gaseous In(AsH3), name: (arsine)indium / ωB97M-V//ωB97X-D3(BJ) / In 5p contribution to the orbital from which the electron is removed in vertical ionisation 83 % / H 1s contribution to the orbital from which the electron is removed in vertical ionisation 5 % / hole-orbital weight outside the occupied free-atom shells (vertical ionization) 9 % / √⟨r²⟩ of the orbital emptied upon vertical ionization 2.2 angstrom
gaseous In(tBu)2, name: bis(tert-butyl)indium / ωB97M-V//ωB97X-D3(BJ) / In 5p contribution to the orbital from which the electron is removed in vertical ionisation 42 % / C 2p contribution to the orbital from which the electron is removed in vertical ionisation 24 % / In 5s contribution to the orbital from which the electron is removed in vertical ionisation 18 % / H 1s contribution to the orbital from which the electron is removed in vertical ionisation 6 % / hole-orbital weight outside the occupied free-atom shells (vertical ionization) 6 % / √⟨r²⟩ of the orbital emptied upon vertical ionization 2.2 angstrom
gaseous InMe2, name: dimethylindium / ωB97M-V//ωB97X-D3(BJ) / In 5p contribution to the orbital from which the electron is removed in vertical ionisation 38 % / In 5s contribution to the orbital from which the electron is removed in vertical ionisation 26 % / C 2p contribution to the orbital from which the electron is removed in vertical ionisation 21 % / H 1s contribution to the orbital from which the electron is removed in vertical ionisation 4 % / hole-orbital weight outside the occupied free-atom shells (vertical ionization) 7 % / √⟨r²⟩ of the orbital emptied upon vertical ionization 2.0 angstrom
gaseous InMe(SMe), name: (methanethiolato)(methyl)indium / ωB97M-V//ωB97X-D3(BJ) / In 5p contribution to the orbital from which the electron is removed in vertical ionisation 31 % / In 5s contribution to the orbital from which the electron is removed in vertical ionisation 28 % / S 3p contribution to the orbital from which the electron is removed in vertical ionisation 17 % / C 2p contribution to the orbital from which the electron is removed in vertical ionisation 12 % / hole-orbital weight outside the occupied free-atom shells (vertical ionization) 7 % / √⟨r²⟩ of the orbital emptied upon vertical ionization 2.1 angstrom
gaseous InH2(NH3), name: amminedihydridoindium / ωB97M-V//ωB97X-D3(BJ) / In 5p contribution to the orbital from which the electron is removed in vertical ionisation 55 % / In 5s contribution to the orbital from which the electron is removed in vertical ionisation 21 % / H 1s contribution to the orbital from which the electron is removed in vertical ionisation 16 % / hole-orbital weight outside the occupied free-atom shells (vertical ionization) 7 % / √⟨r²⟩ of the orbital emptied upon vertical ionization 1.9 angstrom
gaseous InMe2(AsH3), name: (arsine)dimethylindium / ωB97M-V//ωB97X-D3(BJ) / In 5p contribution to the orbital from which the electron is removed in vertical ionisation 42 % / In 5s contribution to the orbital from which the electron is removed in vertical ionisation 24 % / C 2p contribution to the orbital from which the electron is removed in vertical ionisation 15 % / H 1s contribution to the orbital from which the electron is removed in vertical ionisation 7 % / hole-orbital weight outside the occupied free-atom shells (vertical ionization) 8 % / √⟨r²⟩ of the orbital emptied upon vertical ionization 2.1 angstrom
gaseous InHMe, name: hydrido(methyl)indium / ωB97M-V//ωB97X-D3(BJ) / In 5p contribution to the orbital from which the electron is removed in vertical ionisation 44 % / In 5s contribution to the orbital from which the electron is removed in vertical ionisation 24 % / C 2p contribution to the orbital from which the electron is removed in vertical ionisation 12 % / H 1s contribution to the orbital from which the electron is removed in vertical ionisation 11 % / hole-orbital weight outside the occupied free-atom shells (vertical ionization) 7 % / √⟨r²⟩ of the orbital emptied upon vertical ionization 1.9 angstrom